Simulation summary

MgTi₃N₄ (Cmmm), neutral N-site vacancy, nitrogen chemical potential at its upper limit | r2SCAN | defect formation energy: 3.32 eV
Ag₃AsS₄(100) surface (P4̄3m), slab: large | r2SCAN | adsorption energy of Cl by r2SCAN: 0.45 eV